DFT results

Formula & Space group & System & Functional & Remark & Result \\
\hline
GaN (gallium nitride) & P6_3mc & 90° 1/3⟨1-100⟩ partial dislocation on the basal plane, slip vector 1/3⟨1-100⟩, slip plane (0001), line sense along ⟨11-20⟩, minimum-energy core found, arrayed dipoles with a core-to-core spacing of 15 Å & r²SCAN & not checked against measurements & smallest bond angle (at the Ga core) 65 degrees; largest bond angle (at the Ga core) 144 degrees; lowest change in an atom's Voronoi volume from the bulk (at the Ga core) -3.7 %; highest change in an atom's Voronoi volume from the bulk (at the Ga core) 20.4 % \\
Lu-doped, O-deficient tetragonal Hf0.5Zr0.5O2 (P42/nmc) with Lu on 6.25% of cation sites and compensating vacancies on 1.56% of O sites & - & on a (001) polar-phase template at -2% epitaxial strain, in its own energetically favored orientation, one Hf15Zr15Lu2O63 quasirandom configuration & GGA-PBEsol & not checked against measurements & mean optical permittivity 5.34 \\
a-InGaZnO (In:Ga:Zn = 3:1:1) & - & O atom (bonded to 2 In and 2 Zn; 3.10 Å from the defect) at an O vacancy (charge 0; the missing O was bonded to 3 In; nearest metals In at 1.7 Å, In at 1.8 Å, In at 2.2 Å, In at 3.2 Å and Ga at 3.6 Å) & HSE06 on r2SCAN geometries & such values missed their lab check; a learned potential made the glass; the sign means little, as η is near 1 & quadrupole coupling C_Q of ¹⁷O -3.27 MHz \\
RhB (rhodium monoboride) & P6_3/mmc & - & PBEsol + Boltzmann transport & the same calculation in r2SCAN missed its lab check & phonon-limited resistivity at 295 K (along a) 8.61 μΩ cm; phonon-limited resistivity at 295 K (along c) 5.55 μΩ cm; phonon-limited resistivity at 295 K (averaged over directions) 7.28 μΩ cm \\
five-coordinate site of α-AlF3(01-12) & - & reaction Al* + 3 F* + Ga(NMe2)3(g) → Al vacancy + AlF2(NMe2)(g) + GaF(NMe2)2(g) at a top Al atom (originally bonded to 5 F), cell area 1.92 nm² & RPBE//r2SCAN+rVV10 & r2SCAN+rVV10 missed its lab check on which materials etch & overall reaction energy per atom removed 3.25 eV \\
amorphous SiO2 slab terminated by 4.1 F per nm² & - & reaction F* + aniline → NHPh* + HF, 10 Pa gas pressure, 1.45 nm² cell & transition-state theory on ωB97M-V//r2SCAN+rVV10 & not checked against measurements; one patch of a glass that a learned potential made; the slab has a lower form & Arrhenius activation energy of desorption of the gaseous product (250 °C) 0.23 eV; log10 of the rate constant of desorption of the gaseous product in s⁻¹ (250 °C) 12.8 \\
gas-phase dissociative electron attachment e⁻ + BCl2(OPh) → BCl(OPh) + Cl⁻ & - & - & r2SCAN-D4//ωB97X-D3(BJ) & not checked against measurements & thermochemical threshold energy at 0 K 1.43 eV \\
hydrogenated amorphous silicon (a-Si:H) containing 10% hydrogen (H12Si108 supercell) & - & one Ne atom, static geometry at the minimum-energy site of one simulation cell, centre 2.9 Å from the closest atom of the guest-free glass, closest contact Ne···Si = 2.96 Å & r2SCAN+rVV10 & a learned potential made the glass & harmonic wavenumber of the guest with the glass held still (highest mode) 180 cm-1; harmonic wavenumber of the guest with the glass held still (2nd highest mode) 100 cm-1; harmonic wavenumber of the guest with the glass held still (3rd highest mode) 60 cm-1 \\